Simulation summary

[Boltzmann equation in r²SCAN+U] trigonal Mg4VO5 in P-3m1, temperature: 300: average phonon linewidth-to-frequency ratio at 300 K from the Boltzmann transport equation with r2SCAN+U = 0.70 %
[r²SCAN+rVV10] Be5Te4Se in R3m, temperature: 300: r2SCAN BTE lattice thermal conductivity along c at 300 K = 35.04 W/mK
[HSEsol] MgTe2 in Pnnm: optical dielectric constant = 8.24, lowest optical phonon frequency ω_opt(Γ) = 36 cm⁻¹, highest Γ-point phonon frequency including LO–TO splitting = 269 cm⁻¹
[r²SCAN+rVV10] trigonal RbK2Bi3S6 in P-3m1: bulk modulus = 45 GPa
[Boltzmann equation in PET-MAD, on a structure that the potential relaxed and DFT didn't, with Co's mass set to 27] CoAl5(BO3)6 in P-3, temperature: 300, mass of: Co, mass: 27.0: four-phonon scattering fraction for heat-carrying phonons at 300 K (BTE, MLIP, one element's mass changed) = 2.4 %, mean free path above which phonons carry half of the heat at 300 K (Boltzmann transport equation, machine-learned potential, altered mass for one element) = 44.1 nm, a-axis lattice thermal conductivity at 300 K (BTE, machine-learned potential, atomic mass of one element modified) = 37.66 W/mK, lattice thermal conductivity along the b axis at 300 K from the Boltzmann transport equation using a machine-learning potential with the atomic mass of one element changed = 37.66 W/mK, c-axis lattice thermal conductivity κ_l at T = 300 K from Boltzmann transport with a machine-learning force field (MLFF) and a modified mass for one atomic species = 37.36 W/mK
[r2SCAN] LaAsF in Cmce, (100) surface: VBM depth below vacuum = 4.0 eV
[r2SCAN] orthorhombic CsAsO3 in Pna21: theoretical density = 3.88 g/cm³, energy relative to competing phases = -18 meV/atom, energy of cohesion = 4.08 eV per atom
[r2SCAN] rhombohedral ZnSc8Hf3Zr4N16 in R3m: theoretical density = 6.97 g/cm³, energy relative to competing phases = 31 meV/atom, energy of cohesion = 6.74 eV per atom, density of states at the Fermi level = 0.18 per eV per atom
[r2SCAN] CsBa7Ta4Nb4O24 in P4mm: lowest plasma energy ħω_p over all polarisations = 3.48 eV, middle principal plasma frequency normalised by the highest = 1, solar absorptance α_s (flat surface) = 44 %, light transmittance τ_v of a layer of thickness 10 nm under daylight illumination = 97 %, plasmonic figure of merit −ε′/ε″ at 633 nm = 1.91, spectral reflectance at 633 nm = 62 %
[Boltzmann equation in r²SCAN] tetragonal MgCd2As2 in I41/acd, temperature: 300: orientation-averaged phonon thermal conductivity at 300 K from r²SCAN Boltzmann transport calculations = 0.75 W/mK, lowest principal lattice thermal conductivity at 300 K from the phonon Boltzmann equation with r2SCAN force constants = 0.65 W/mK, κ_ph anisotropy ratio (max/min, 300 K, r2SCAN-BTE) = 1.21, average frequency-normalised phonon broadening at 300 K at the r2SCAN level = 3.7 %, off-diagonal share of κ_lat at 300 K with the r2SCAN meta-GGA = 33 %
[r2SCAN] monoclinic calcium peroxide (CaO2) in C2/c: shear modulus = 48 GPa, E = 123 GPa
[r2SCAN] orthorhombic CaGe in Cmcm: ΔH_f = -0.8 eV per atom